Q: What does a fit to the RPA's screening (on r2SCAN's bands) give for CsAgCl2 [P4/mbm]?
A: The screening parameter is 1.24 Å⁻¹.

Q: What does a fit to the RPA's screening (on r2SCAN's bands) give for Rb2PbCl6 [Fm-3m]?
A: The screening parameter is 1.25 Å⁻¹.

Q: What does a fit to the RPA's screening (on r2SCAN's bands) give for Na2GeP2 [Ibam]?
A: The screening parameter is 1.11 Å⁻¹.

Q: What does a fit to the RPA's screening (on r2SCAN's bands) give for CaTiO3 [R-3]?
A: The screening parameter is 1.44 Å⁻¹.

Q: What does a fit to the RPA's screening (on r2SCAN's bands) give for tetragonal TlInTe2?
A: The screening parameter is 1.16 Å⁻¹.

Task: estimate the a fit to the RPA's screening (on r2SCAN's bands) result for Mg2ZnP2 [P-3m1].
Answer: screening parameter 1.22 Å⁻¹

Q: What does a fit to the RPA's screening (on r2SCAN's bands) give for Li3LuO3 [Pm-3m]?
A: The screening parameter is 1.31 Å⁻¹.

Q: What does a fit to the RPA's screening (on r2SCAN's bands) give for NaLuMgSe3 [R3m]?
A: The screening parameter is 1.19 Å⁻¹.

Task: estimate the a fit to the RPA's screening (on r2SCAN's bands) result for Hg2GeS4 [I-4].
Answer: screening parameter 1.25 Å⁻¹

Q: What does a fit to the RPA's screening (on r2SCAN's bands) give for TlCaI3 [Pm-3m]?
A: The screening parameter is 1.11 Å⁻¹.

Task: estimate the a fit to the RPA's screening (on r2SCAN's bands) result for Cs2SBr6 [Fm-3m].
Answer: screening parameter 1.17 Å⁻¹

Q: What does a fit to the RPA's screening (on r2SCAN's bands) give for chalcopyrite AgInS2 [I-42d]?
A: The screening parameter is 1.23 Å⁻¹.

Q: What does a fit to the RPA's screening (on r2SCAN's bands) give for Zn3In2S6 [P3m1]?
A: The screening parameter is 1.24 Å⁻¹.

Task: estimate the a fit to the RPA's screening (on r2SCAN's bands) result for Ba2BiScO6 [Fm-3m].
Answer: screening parameter 1.41 Å⁻¹

Task: estimate the a fit to the RPA's screening (on r2SCAN's bands) result for Cs2LiCoCl6 [P-3m1].
Answer: screening parameter 1.29 Å⁻¹

Q: What does a fit to the RPA's screening (on r2SCAN's bands) give for BiTeI [P3m1]?
A: The screening parameter is 1.15 Å⁻¹.

Q: What does a fit to the RPA's screening (on r2SCAN's bands) give for cinnabar (HgS) [P3221]?
A: The screening parameter is 1.27 Å⁻¹.

Q: What does a fit to the RPA's screening (on r2SCAN's bands) give for Pb2BrCl3 [Pmn2_1]?
A: The screening parameter is 1.24 Å⁻¹.

Q: What does a fit to the RPA's screening (on r2SCAN's bands) give for Li2ZrN2 [P-3m1]?
A: The screening parameter is 1.38 Å⁻¹.

Task: estimate the a fit to the RPA's screening (on r2SCAN's bands) result for AsSeI [P3m1].
Answer: screening parameter 1.19 Å⁻¹

Task: estimate the a fit to the RPA's screening (on r2SCAN's bands) result for Rb2SrSnTe4 [I-42m].
Answer: screening parameter 1.13 Å⁻¹

Task: estimate the a fit to the RPA's screening (on r2SCAN's bands) result for Cs3BO3 [P6_3/m].
Answer: screening parameter 1.28 Å⁻¹

Task: estimate the a fit to the RPA's screening (on r2SCAN's bands) result for Na2LiAlF6 [P21/c].
Answer: screening parameter 1.50 Å⁻¹

Q: What does a fit to the RPA's screening (on r2SCAN's bands) give for Na6(C2)(CN2)2 [C2/m]?
A: The screening parameter is 1.28 Å⁻¹.

Q: What does a fit to the RPA's screening (on r2SCAN's bands) give for PbCl2 [P-62m]?
A: The screening parameter is 1.26 Å⁻¹.

Task: estimate the a fit to the RPA's screening (on r2SCAN's bands) result for rock-salt KCl [Fm-3m].
Answer: screening parameter 1.29 Å⁻¹

Task: estimate the a fit to the RPA's screening (on r2SCAN's bands) result for Sc4N2S3 [Pnnm].
Answer: screening parameter 1.34 Å⁻¹

Q: What does a fit to the RPA's screening (on r2SCAN's bands) give for CaCl2 [P-62m]?
A: The screening parameter is 1.35 Å⁻¹.

Q: What does a fit to the RPA's screening (on r2SCAN's bands) give for NaAg2F3 [R-3m]?
A: The screening parameter is 1.39 Å⁻¹.

Q: What does a fit to the RPA's screening (on r2SCAN's bands) give for Mg(N3)2 [P2/m]?
A: The screening parameter is 1.26 Å⁻¹.

Task: estimate the a fit to the RPA's screening (on r2SCAN's bands) result for KTl3Cl4 [Im-3m].
Answer: screening parameter 1.22 Å⁻¹

Q: What does a fit to the RPA's screening (on r2SCAN's bands) give for Ca2SeI2 [R-3m]?
A: The screening parameter is 1.19 Å⁻¹.